Computed values

* trigonal BHg2 (#164): GGA-PBEsol energy of formation 0.38 eV/atom
* TiTa4NbC6 (P3m1): PET-MAD-S 1.6 (machine-learned potential) energy of formation -0.79 eV/atom
* tetragonal P2Si2TaV (#99): MS2 (remark: doubtful: it includes the strain energy of another functional's geometry) energy of formation -0.50 eV/atom
* VCr7 (I4/mmm): HSE06 hybrid DFT (remark: doubtful: a missing or small moment may come from starting with too little spin, or none) energy of formation 0.86 eV/atom
* PbLaLiSeTe2 (Cmcm): r2SCAN meta-GGA energy of formation -1.27 eV/atom
* tetragonal LaZr3 (#123): HSE06 hybrid DFT energy of formation 0.15 eV/atom
* rhombohedral AlHf2Pt3 (#166): HSE06 hybrid DFT energy of formation -1.09 eV/atom
* cubic Co4HfZr (#216): DFT-LDA (remark: doubtful: it includes the strain energy of another functional's geometry) energy of formation -0.43 eV/atom
* tetragonal AlBCu2Se4 (#82): vdW-DF3-opt1 (remark: doubtful: it includes the strain energy of another functional's geometry) energy of formation -0.35 eV/atom
* tetragonal Ni3Si (#139): r2SCAN meta-GGA energy of formation -0.39 eV/atom; vs measured: Ni3Si (Pm-3m): formation enthalpy -149.1 kJ/mol (298 K)
* trigonal S3Se5W4 (#156): r²SCAN+D3(BJ) energy of formation -0.75 eV/atom
* tetragonal Al2Se4Zn (#121): WC (remark: doubtful: it includes the strain energy of another functional's geometry) energy of formation -0.80 eV/atom
* trigonal Au2MgSn2Sr (#164): optPBE-vdW energy of formation -0.54 eV/atom
* Ga7NAs6 (I-4m2): GGA-PBEsol energy of formation -0.23 eV/atom
* Mg2ZnO3 (P42/mmc): GGA-PBEsol energy of formation -2.22 eV/atom
* trigonal C2Nb3Si2V (#156): WC (remark: doubtful: it includes the strain energy of another functional's geometry) energy of formation -0.61 eV/atom